Computed values

Sn₂Hf [Cmcm], -0.75% biaxial strain parallel to (001) by DFT-HSE06 → volume 22.4 Å3/atom
PbPd₅ [C2/m] by DFT-r2SCAN → volume 16.1 Å3/atom
GaAlTa₆ [Pm3̄] by MACE-MPA-0 (machine-learned potential) → E_form -0.17 eV per atom
La2AsSe [P4/mmm] by DFT-HSE06 → E_form -2.07 eV per atom